- As1 Ba1 Bi1 F5 Pb1 Tl1 (Pmn2₁): rev-vdW-DF2 volume 22.1 Å³ per atom